Computed values

formula & case & functional & remark & result \\
\hline
gaseous Ru(EtCp)2 & name: bis(ethylcyclopentadienyl)ruthenium & ωB97M-V without VV10//ωB97X-D3(BJ) & - & permanent electric dipole moment 0.47 D; mean static electronic polarizability ⟨α⟩ 26.4 Å3 \\
gaseous TaEtCl & name: chloro(ethyl)tantalum & ωB97M-V without VV10//ωB97X-D3(BJ) & a ground state's spin is unsure & permanent electric dipole moment 3.21 D \\
gaseous [BCl2(OEt)]2 & - & PBE0-D3(BJ) & - & permanent electric dipole moment 0.01 D; E_HOMO -8.47 eV; theoretical ε_LUMO − ε_HOMO 8.21 eV; zero point energy 417.2 kJ mol⁻¹; S° at T = 298 K 504 J/(mol K); harmonic vibrational frequency of the most intense IR band 897 1/cm \\
gaseous Sn(O)Me & name: methyloxotin & ωB97M-V without VV10//ωB97X-D3(BJ) & - & permanent electric dipole moment 3.20 D \\
gaseous GeCl3SiH3 & - & ωB97X-D3(BJ) & - & magnitude of the dipole moment 2.91 D \\
gaseous AsEtCl2 & - & PBE0-D3(BJ) & - & permanent electric dipole moment 2.70 D; E_HOMO -7.64 eV; theoretical ε_LUMO − ε_HOMO 6.22 eV; zero point energy 179.6 kJ mol⁻¹; S° at T = 298 K 365 J/(mol K); harmonic vibrational frequency of the most intense IR band 384 1/cm \\
isolated neutral F–Ca atom pair & lowest state identified, negative values mean the calcium end is negative & scalar-relativistic r2SCAN & - & dipole moment at R = 0.125 Å 5.15 D; dipole moment at R = 0.15 Å 4.91 D; dipole moment at R = 0.2 Å 4.55 D; dipole moment at R = 0.25 Å 3.92 D; dipole moment at R = 0.3 Å 2.28 D; dipole moment at R = 0.35 Å 0.09 D \\
gaseous NI & name: nitrogen monoiodide & ωB97M-V without VV10//ωB97X-D3(BJ) & - & permanent electric dipole moment 1.72 D \\
gaseous Zn(tmeda)(C3H9SeSi)2 (C3H9SeSi has SMILES C[Si](C)(C)[Se-]) & from the crystal with space group P21/c, 4 formula units per primitive cell, an ordered model of a disordered crystal & rev-vdW-DF2 & - & dipole moment magnitude 6.22 D; average Zn–Se bond length 2.376 Å; average Zn–N bond length 2.254 Å \\
gaseous SrCp2 & - & PBE0-D3(BJ) & - & permanent electric dipole moment 0.21 D; E_HOMO -6.09 eV; theoretical ε_LUMO − ε_HOMO 5.17 eV; zero point energy 434.3 kJ mol⁻¹; S° at T = 298 K 426 J/(mol K); harmonic vibrational frequency of the most intense IR band 770 1/cm \\
an isolated pair of neutral Ne and Co atoms & lowest electronic state found, positive if the Co end is positive & scalar-relativistic r2SCAN & - & dipole moment at R = 0.45 Å 0.27 D; dipole moment at R = 0.5 Å -0.39 D; dipole moment at R = 0.6 Å -1.55 D; dipole moment at R = 0.7 Å -1.38 D; dipole moment at R = 0.8 Å -2.82 D; dipole moment at R = 0.9 Å -2.71 D \\
gaseous Sn(C2H5)Cl3 & - & ωB97X-D3(BJ) & - & magnitude of the dipole moment 3.71 D \\